Computed values

With HSE06 + spin-orbit coupling, we obtain for a ZnTe/MgSe heterostructure on Zn₀.₅₇₅Cd₀.₄₂₅Se(001) a conduction band discontinuity ΔEc (positive if higher in the second layer) of -0.489 eV, a valence band discontinuity ΔEv (positive if higher in the first layer) of 2.00 eV, a calculated band gap Eg of the first layer of 2.02 eV and a calculated band gap Eg of the second layer of 3.53 eV.